{"compound": "CrO2", "space_group": "Pnma", "expt.": "CrO2 (rutile, P42/mnm): saturation magnetisation = 0.647 T (293 K)", "method": "HSE", "largest local moment [μ_B]": 1.76, "magnetization [T]": 0.75, "lowest energy among non-FM spin configurations, referenced to FM [meV per magnetic atom]": 28}
{"compound": "Ra3Ge4P6", "space_group": "P21/m", "method": "DD-r2SCANH with spin-orbit coupling", "energy by which the lowest direct gap exceeds the band gap with the DD-r2SCANH functional [eV]": 0.13}
{"compound": "HfGe2O6", "space_group": "C2/c", "method": "TASK", "excess of the minimum direct energy gap over Eg (DFT, TASK functional) [eV]": 0.03}
{"compound": "Ti2V2O7", "space_group": "P-1", "method": "r2SCAN+U", "formation energy from the elements [eV/atom]": -2.94}
{"compound": "Li6AgCd2 (02-21)", "space_group": "R-3m", "method": "r²SCAN", "vacuum work function [eV]": 3.04}
{"compound": "BiThTe", "space_group": "P4/nmm", "method": "r2SCAN+rVV10", "magnetization M [μB/atom]": 0.00}
{"compound": "LiNi3AlO5", "space_group": "C2/m", "system": "start: r²SCAN", "method": "DFT (r2SCAN)", "band gap of the r2SCAN starting point for G0W0 [eV]": 2.20}
{"compound": "scheelite-type CaZnF4", "method": "r2SCAN+rVV10", "density ρ [g/cm³]": 4.03, "E_hull (compound itself excluded from the hull) [meV/atom]": 14, "atomization energy per atom [eV/atom]": 4.68}
{"compound": "Ti2VO5", "space_group": "Cmcm", "method": "r2SCAN+U", "density ρ [g/cm³]": 4.06, "E_hull (compound itself excluded from the hull) [meV/atom]": 32, "N(EF) [per eV per atom]": 0.21}
{"compound": "LiBC", "space_group": "P63/mmc", "method": "HSE", "magnetization M [μB/atom]": 0.00}
{"compound": "Fe3Rh4Al", "space_group": "P4/mmm", "method": "r²SCAN", "average volume per atom [Å3/atom]": 13.3}
{"compound": "glauberite Na2Ca(SO4)2", "method": "diffusion Monte Carlo on cohesion (with LDA's fixed nodes)", "atomisation energy per atom calculated with diffusion QMC [eV/atom]": 4.63}
{"compound": "rhombohedral Sb2Te3", "space_group": "R-3m", "expt.": "formation enthalpy = -14 kcal/mol (reduced to 298 K from high-temperature data, EMF)", "method": "rev-vdW-DF2", "formation energy from the elements [eV/atom]": -0.12}
{"compound": "ZnRh2O4", "space_group": "Fd-3m", "expt.": "band gap = 2.2 eV (spinel, approximate value)", "method": "DD-RSH-CAM with spin-orbit coupling", "theoretical band-gap energy [eV]": 3.72}
{"compound": "BaV4O9", "space_group": "P2/c", "method": "r2SCAN+U", "magnetization M [μB/atom]": 0.00}
{"compound": "Sr7Hf(BO3)6", "space_group": "R-3", "system": "no spin", "method": "r²SCAN", "theoretical smallest valence-to-conduction band separation at the same k-point [eV]": 5.04}
{"compound": "Li4(OH)3Br", "space_group": "P21/m", "expt.": "Li4(OH)3Br (phase not stated): density = 1.85 g/cm³ (solid close to the peritectic temperature of 289 C)", "method": "r²SCAN", "density ρ [g/cm³]": 2.00, "E_hull (compound itself excluded from the hull) [meV/atom]": -17, "atomization energy per atom [eV/atom]": 3.78}
{"compound": "Mg4TeSe3", "space_group": "I-42m", "method": "diffusion Monte Carlo on cohesion (with LDA's fixed nodes)", "atomisation energy per atom calculated with diffusion QMC [eV/atom]": 3.45}
{"compound": "NaGaS2", "space_group": "I-42d", "method": "AFQMC on cohesion (against r2SCAN)", "AFQMC correction to E_coh [eV/atom]": 0.09}
{"compound": "NaAlS2", "space_group": "I-42d", "method": "HSE", "theoretical band-gap energy [eV]": 4.77}
{"compound": "Ru2BeGe", "space_group": "P4/mmm", "method": "r2SCAN+rVV10", "formation energy from the elements [eV/atom]": -0.20}
{"compound": "Nb2C", "space_group": "Pnma", "system": "(212) surface", "method": "r²SCAN", "surface energy per unit area [J m⁻²]": 3.06}
{"compound": "Rb2LiRuH6", "space_group": "P-3m1", "method": "r²SCAN", "elastic shear modulus [GPa]": 10, "Young modulus [GPa]": 25}
{"compound": "antifluorite Mg2Ge", "space_group": "Fm-3m", "method": "AFQMC on cohesion (with the RPA's size correction)", "cohesive energy from auxiliary-field quantum Monte Carlo [eV/atom]": 2.74, "ratio of the correlation contribution to the total cohesive energy [%]": 44}